Calculated properties

Hf2IrGa3 in R-3m by PBEsol → electronic density of states near the Fermi level (within about 0.4 eV) 0.604 states/eV per atom
InNi₂La in P6₃/mmc, hexagonal, Y dopant on a La site, 1/8 substitution by HSE06 → electronic density of states near the Fermi level (within about 0.4 eV) 0.523 states/eV per atom
ZnHg₄S₅ in I-4m2, tetragonal by SevenNet-0+D3(BJ) (machine-learned potential) → c44 17.86 GPa, Voigt-Reuss-Hill Poisson ratio ν_VRH 0.401, longitudinal sound velocity v_l (polycrystalline) 3.248 km/s, aggregate shear-wave velocity V_S 1.321 km/s, Debye temperature derived from elastic moduli 153.1 K
ZrPt2Ag in I4/mmm by r2SCAN → a-axis length 4.110 Å, lattice parameter c 7.954 Å
(001)-oriented Pt₄Rh₅ surface in I4/mmm, tetragonal, 7.7 Å thick layer by r2SCAN+SOC (remark: doubtful: it includes the strain energy of another functional's geometry) → E_surf 2.37 J/m2
Sc₂RbCsS₄ in Pm, monoclinic by r2SCAN+rVV10 → V/N 24.8 Å³/atom
(100)-oriented AuCsS surface in Cmcm, orthorhombic, 10.4 Å thick layer by PBEsol → IP 4.00 eV
In₆TeS₂Se₃ in Cm, monoclinic, isolated sheet, 2L by LDA (remark: doubtful) → IP 5.51 eV
β-CuCNS in R3m, rhombohedral, Te dopant on a S site, 1/8 substitution by HSE06 → a-axis length 3.957 Å, lattice parameter c 16.53 Å, average distance from the dopant site to its nearest neighbor 2.023 Å, relative change in volume per atom 4.271 %
K2AcLaS4 in P2/m by HSE06 → calculated largest energy gap near the Fermi level 3.612 eV, calculated gap between the highest occupied and lowest unoccupied levels 3.612 eV
(001)-oriented Pd₂Te surface in I4/mmm, tetragonal, 8.2 Å thick layer by rev-vdW-DF2 → calculated VBM–CBM gap 0.00 eV
TaSi₂ in P3₂12, trigonal, W dopant on a Si site, 1/18 substitution by PBEsol → energy of substitution 2.65 eV